According to DFT-PBEsol, orthorhombic TaWRu2 (Pmmm, no. 47) (under 5 GPa) has a cell volume per atom of 14.8 Å3/atom. At the PET-OMat-S (machine-learned potential) level, BaZrSe3 (P63/mmc) shows a cell volume per atom of 29.0 Å3/atom. At the PET-OMat-S (machine-learned potential) level, In2PAs (P-4m2) shows a cell volume per atom of 28.0 Å3/atom. According to rigid-ion Morse (force field), monoclinic TiSi2O6 (C2, no. 5) (uniaxially strained by -3.6% along [010]) has a cell volume per atom of 13.9 Å3/atom.